First-principles data

Compound, Symmetry, Theory, Result
double perovskite Mn2CrSbO6, -, r²SCAN+U, spin polarisation of a current along its best direction 0.0 %; largest altermagnetic splitting 0.00 eV; mean altermagnetic splitting 0.000 eV; lead of the best altermagnetic order over the best other -2.6 meV per magnetic atom
dilithium iron tetrachloride, "Imma, No. 74", r²SCAN+U, spin polarisation of a current along its best direction 0.0 %; largest altermagnetic splitting 0.00 eV; mean altermagnetic splitting 0.000 eV; lead of the best altermagnetic order over the best other -4.4 meV per magnetic atom
Cu1 F6 K1 Mn1, "I-4m2, No. 119", r2SCAN meta-GGA, spin polarisation of a current along its best direction 0.0 %; largest altermagnetic splitting 0.00 eV; mean altermagnetic splitting 0.000 eV
As1 Ni1 O5 V1, "C2/c, No. 15", r²SCAN+U, spin polarisation of a current along its best direction 0.0 %; largest altermagnetic splitting 0.00 eV; mean altermagnetic splitting 0.000 eV; lead of the best altermagnetic order over the best other -10.8 meV per magnetic atom
Cu2 O4 Pb1 Sr1, "I4mm, No. 107", r2SCAN meta-GGA, spin polarisation of a current along its best direction 7 %; largest altermagnetic splitting 0.17 eV; mean altermagnetic splitting 0.046 eV; lead of the best altermagnetic order over the best other 1.1 meV per magnetic atom
F6 Rb1 Sc1 V1, "Imma, No. 74", r²SCAN+rVV10, spin polarisation of a current along its best direction 0.0 %; largest altermagnetic splitting 0.00 eV; mean altermagnetic splitting 0.000 eV; lead of the best altermagnetic order over the best other -0.3 meV per magnetic atom